Task: estimate the r2SCAN+rVV10 result for a free-standing (112) film of 4 cation layers cut from tetragonal (P42/nmc) HfO2 (indexed on a 3.6 × 3.6 × 5.2 Å cell, bare) (remark: this method missed its lab check; the film left that phase as it relaxed, and what it became depends on the search).
Answer: interlayer relaxation between cation layers 1 and 2 relative to the bulk (numbered from the surface, averaged over both faces) -35.7 % and interlayer relaxation between cation layers 2 and 3 relative to the bulk (numbered from the surface, averaged over both faces) 42.0 %

Task: estimate the r2SCAN+rVV10 result for a free-standing (011) slab of polar orthorhombic (Pca21) ZrO₂ with 8 cation layers (c as polar axis, both surfaces NH-substituted (1 NH for 1 O per 38 Å² on each), P+ and P− faces as cut) (remark: not checked against measurements; the film left that phase as it relaxed, and what it became depends on the search).
Answer: interlayer relaxation between cation layers 1 and 2 relative to the bulk (numbered from the positive polar surface) -34.6 %, interlayer relaxation between cation layers 2 and 3 relative to the bulk (numbered from the positive polar surface) 38.8 %, interlayer relaxation between cation layers 3 and 4 relative to the bulk (numbered from the positive polar surface) -28.2 %, interlayer relaxation between cation layers 4 and 5 relative to the bulk (numbered from the positive polar surface) 34.1 %, interlayer relaxation between cation layers 5 and 6 relative to the bulk (numbered from the positive polar surface) -28.2 % and interlayer relaxation between cation layers 6 and 7 relative to the bulk (numbered from the positive polar surface) 38.8 %

Task: estimate the r2SCAN+rVV10 result for a free-standing (010) film of 5 cation layers cut from polar orthorhombic (Pca21) Hf0.5Zr0.5O2 (polar axis c, Hf and Zr in alternate planes, bare) (remark: this method missed its lab check).
Answer: relative change in interlayer spacing from the bulk value for cation layers 1 and 2 (layer 1 at the face with the higher vacuum level) -0.3 %, relative change in interlayer spacing from the bulk value for cation layers 2 and 3 (layer 1 at the face with the higher vacuum level) -1.6 %, relative change in interlayer spacing from the bulk value for cation layers 3 and 4 (layer 1 at the face with the higher vacuum level) 0.4 % and relative change in interlayer spacing from the bulk value for cation layers 4 and 5 (layer 1 at the face with the higher vacuum level) -3.5 %